[r2SCAN] tetragonal BeZnSe2 (space group P-4m2), neutral Be_{Zn} defect, 32-atom supercell, referenced to the pure elements: E_f = -0.16 eV
[PET-MAD-S 1.6 (machine-learned potential)] tetragonal Ir2PtCuAl8 (space group P422), neutral V_{Ir} defect (next to 8 Al and 2 Pt), 24-atom supercell, referenced to the pure elements: E_f = 2.55 eV
[PBEsol] monoclinic K2H2MnOF5 (space group P21/m), neutral V_{F} defect (next to 1 H and 1 Mn), 44-atom supercell, referenced to the pure elements (remark: not the ground state): E_f = 4.03 eV
[vdW-DF] cubic V6PtIn (space group Pm-3), neutral Pt_{In} defect, 32-atom supercell, referenced to the pure elements (remark: doubtful: it includes the strain energy of another functional's geometry): E_f = -2.95 eV
[r2SCAN] Ti3Fe8Al (space group P3m1), neutral Fe vacancy (site 1 of 4), 36-atom cell, from the pure elements (remark: doubtful): E_f = 2.07 eV
[r2SCAN] BeCdSe2 (space group I-42d), neutral Li interstitial, 32-atom cell, from the pure elements: E_f = 0.94 eV
[HSE06] NbW5Mo2 (space group C2/m), neutral H interstitial, 24-atom cell, from the pure elements (remark: doubtful: it includes the strain energy of another functional's geometry): E_f = 0.38 eV
[r2SCAN+SOC] monoclinic CdZn7S6Te2 (space group Cm), neutral Li_{i} defect, 32-atom supercell, referenced to the pure elements (remark: doubtful: it includes the strain energy of another functional's geometry): E_f = 0.67 eV
[PET-MAD-S 1.6 (machine-learned potential)] ScHfN2 (space group R-3m), neutral Hf vacancy, 28-atom cell, from the pure elements: E_f = 3.03 eV
[HSE06] rhombohedral LiLa2FeO6 (space group R-3), neutral V_{La} defect, 40-atom supercell, referenced to the pure elements (remark: not the ground state; doubtful: it includes the strain energy of another functional's geometry): E_f = 13.95 eV
[r2SCAN] Ag2CoAlF7 weberite, neutral V_{F} defect (next to 1 Al), 44-atom supercell, referenced to the pure elements: E_f = 4.27 eV
[PBEsol] cubic UV2 (space group Fd-3m), neutral v_{U} defect, vanadium-rich, 24 atoms/cell: E_f = 5.05 eV
[r2SCAN+D3(BJ)-ATM+SOC] ScHfZr6 (space group Amm2), neutral Hf vacancy, 32-atom cell, from the pure elements (remark: doubtful: it includes the strain energy of another functional's geometry): E_f = 2.80 eV
[LDA] monoclinic Zn2SSe (space group Cm), neutral Se_{i} defect, 24-atom supercell, referenced to the pure elements (remark: doubtful: it includes the strain energy of another functional's geometry): E_f = 2.38 eV
[TM] orthorhombic Pt5Sn (space group Cmmm), neutral V_{Pt} defect (site 2 of 3), tin-rich, 36 atoms/cell (remark: doubtful: it includes the strain energy of another functional's geometry): E_f = 1.07 eV
[r2SCAN] Y3PdIn5 (space group P31m), neutral Pd interstitial, 27-atom cell, from the pure elements: E_f = 0.50 eV
[r2SCAN] orthorhombic Y5Ga2Sn (space group Fmmm), neutral V_{Y} defect (14-fold site), 32-atom supercell, referenced to the pure elements: E_f = 1.42 eV
[LDA] trigonal Al2GaB3N6 (space group P31m), neutral Ga_{Al} defect, 36-atom supercell, referenced to the pure elements (remark: doubtful: it includes the strain energy of another functional's geometry): E_f = 1.96 eV
[r2SCAN] NbWMn4 (space group F-43m), neutral Nb-on-W antisite, 24-atom cell, from the pure elements: E_f = -0.57 eV
[LDA] Ga3AlSe4 (space group P63mc), neutral Al vacancy, 48-atom cell, from the pure elements (remark: doubtful: it includes the strain energy of another functional's geometry): E_f = 3.32 eV
[SevenNet-0 (machine-learned potential)] Sc4RhPd2Au (space group R-3m), neutral Rh vacancy, 32-atom cell, from the pure elements: E_f = 1.99 eV
[r2SCAN] monoclinic Sr2TiPbO6 (space group P21/c), neutral V_{O} defect (site 1 of 3), 40-atom supercell, referenced to the pure elements: E_f = 2.45 eV
[LDA] cubic Rb3CoH6 (space group Fm-3m), neutral V_{Rb} defect (12-fold site), 40-atom supercell, referenced to the pure elements (remark: doubtful: it includes the strain energy of another functional's geometry): E_f = 2.18 eV
[PET-OMAD-S (machine-learned potential)] cubic Ir4Cu3O12 (space group Im-3), neutral Ir_{i} defect, 38-atom supercell, referenced to the pure elements: E_f = 3.44 eV
[HSE06] tetragonal LaIr2Zn2B (space group P4/mmm), neutral V_{La} defect, 24-atom supercell, referenced to the pure elements (remark: doubtful: it includes the strain energy of another functional's geometry): E_f = 3.84 eV
[PBEsol] hexagonal Sr2RuGa3 (space group P63/mmc), neutral V_{Ru} defect, 36-atom supercell, referenced to the pure elements: E_f = 1.54 eV
[optB86b-vdW] monoclinic Mg2Pb3S3Se2 (space group Cm), neutral V_{S} defect (site 1 of 3), 30-atom supercell, referenced to the pure elements (remark: doubtful: it includes the strain energy of another functional's geometry): E_f = 2.97 eV
[PBEsol] tetragonal La3TiPd12 (space group P4/mmm), neutral V_{Pd} defect (site 3 of 5), 32-atom supercell, referenced to the pure elements: E_f = 1.46 eV
[PBEsol] orthorhombic VMnIrNi (space group Pmmm), neutral v_{Ni} defect, 32-atom supercell, referenced to the pure elements (remark: doubtful): E_f = 2.85 eV
[PBEsol] monoclinic Cs2AsTe3 (space group P21/c), neutral V_{Cs} defect (7-fold site), 24-atom supercell, referenced to the pure elements: E_f = 2.78 eV
[r2SCAN] Ag9ZnIn2 (space group P4/mmm), neutral In vacancy, 24-atom cell, from the pure elements: E_f = 0.81 eV
[LDA] ZrTi2SnSe8, neutral V_{Se} defect (next to 1 Sn and 2 Ti) in a sheet, 24-atom supercell, referenced to the pure elements (remark: doubtful: it includes the strain energy of another functional's geometry): E_f = 0.67 eV